Ca6PtAu (No. 38) | r²SCAN | Bader partial charge averaged over Ca sites: 1.01 e | Bader partial charge averaged over Pt sites: -3.09 e | Bader partial charge averaged over Au sites: -2.96 e
NiFe5O8 (No. 12) | r2SCAN+U | Bader partial charge averaged over Ni sites: 1.32 e | Bader partial charge averaged over Fe sites: 1.79 e | Bader partial charge averaged over O sites: -1.28 e
Lu2O3 (No. 167) | r²SCAN | Bader partial charge averaged over Lu sites: 2.18 e | Bader partial charge averaged over O sites: -1.45 e
TaNbMo (No. 42) | r²SCAN | Bader partial charge averaged over Ta sites: 0.13 e | Bader partial charge averaged over Nb sites: 0.26 e | Bader partial charge averaged over Mo sites: -0.38 e
Sn5Se4 (P21/c) | r2SCAN+rVV10 | Bader partial charge averaged over Sn sites: 0.67 e | Bader partial charge averaged over Se sites: -0.84 e
VMnRuZn (No. 216) | r²SCAN | Bader partial charge averaged over V sites: 0.91 e | Bader partial charge averaged over Mn sites: 0.22 e | Bader partial charge averaged over Ru sites: -1.09 e | Bader partial charge averaged over Zn sites: -0.04 e
Ba2CaInTe5 (No. 36) | r2SCAN+rVV10 | Bader partial charge averaged over Ba sites: 1.41 e | Bader partial charge averaged over Ca sites: 1.45 e | Bader partial charge averaged over In sites: 0.77 e | Bader partial charge averaged over Te sites: -1.01 e
CuMn2(PO4)3 (No. 2) | r2SCAN+U | Bader partial charge averaged over Cu sites: 1.38 e | Bader partial charge averaged over Mn sites: 2.05 e | Bader partial charge averaged over P sites: 3.89 e | Bader partial charge averaged over O sites: -1.43 e
AuS2Br2 (No. 2) | r2SCAN+rVV10 | Bader partial charge averaged over Au sites: 0.46 e | Bader partial charge averaged over S sites: 0.02 e | Bader partial charge averaged over Br sites: -0.25 e
FeNiRhGa (No. 216) | r²SCAN | Bader partial charge averaged over Fe sites: 0.61 e | Bader partial charge averaged over Ni sites: -0.20 e | Bader partial charge averaged over Rh sites: -0.83 e | Bader partial charge averaged over Ga sites: 0.42 e
Rh5Ir6Zn (No. 71) | r²SCAN | Bader partial charge averaged over Rh sites: 0.09 e | Bader partial charge averaged over Ir sites: -0.19 e | Bader partial charge averaged over Zn sites: 0.64 e
Sc5Sn2Bi (No. 140) | r²SCAN | Bader partial charge averaged over Sc sites: 1.25 e | Bader partial charge averaged over Sn sites: -1.97 e | Bader partial charge averaged over Bi sites: -2.01 e
CsTc(PO4)2 (No. 148) | r²SCAN | Bader partial charge averaged over Cs sites: 0.92 e | Bader partial charge averaged over Tc sites: 2.49 e | Bader partial charge averaged over P sites: 3.87 e | Bader partial charge averaged over O sites: -1.39 e
Ta5CrFe4 (P4/mmm) | r²SCAN | Bader partial charge averaged over Ta sites: 0.73 e | Bader partial charge averaged over Cr sites: -0.30 e | Bader partial charge averaged over Fe sites: -0.84 e
Ca2Ni4InGe3 (No. 115) | r²SCAN | Bader partial charge averaged over Ca sites: 1.41 e | Bader partial charge averaged over Ni sites: -0.45 e | Bader partial charge averaged over In sites: 0.18 e | Bader partial charge averaged over Ge sites: -0.40 e
TlAlI4 (No. 14) | r2SCAN+rVV10 | Bader partial charge averaged over Tl sites: 0.64 e | Bader partial charge averaged over Al sites: 2.19 e | Bader partial charge averaged over I sites: -0.71 e
ScCuP2 (No. 129) | r²SCAN | Bader partial charge averaged over Sc sites: 1.65 e | Bader partial charge averaged over Cu sites: 0.19 e | Bader partial charge averaged over P sites: -0.92 e
TiNi2Cu (No. 59) | r²SCAN | Bader partial charge averaged over Ti sites: 1.44 e | Bader partial charge averaged over Ni sites: -0.55 e | Bader partial charge averaged over Cu sites: -0.35 e
Sc2ZrIr3 (Cmmm) | r²SCAN | Bader partial charge averaged over Sc sites: 1.63 e | Bader partial charge averaged over Zr sites: 1.77 e | Bader partial charge averaged over Ir sites: -1.68 e
C17H12BrN3O6 (No. 2) | r2SCAN+rVV10 | Bader partial charge averaged over C sites: 0.04 e | Bader partial charge averaged over H sites: 0.09 e | Bader partial charge averaged over O sites: -0.47 e | Bader partial charge averaged over N sites: 0.39 e | Bader partial charge averaged over Br sites: -0.08 e
Ag3Sn4 (C2/m) | r²SCAN | Bader partial charge averaged over Ag sites: -0.28 e | Bader partial charge averaged over Sn sites: 0.21 e
TlAgS (No. 62) | r²SCAN | Bader partial charge averaged over Tl sites: 0.55 e | Bader partial charge averaged over Ag sites: 0.31 e | Bader partial charge averaged over S sites: -0.87 e
BaCu3GaS4 (No. 154) | r²SCAN | Bader partial charge averaged over Ba sites: 1.48 e | Bader partial charge averaged over Cu sites: 0.46 e | Bader partial charge averaged over Ga sites: 1.29 e | Bader partial charge averaged over S sites: -1.04 e
Sr3SnBr4F4 (No. 99) | r²SCAN | Bader partial charge averaged over Sr sites: 1.67 e | Bader partial charge averaged over Sn sites: 1.47 e | Bader partial charge averaged over Br sites: -0.76 e | Bader partial charge averaged over F sites: -0.86 e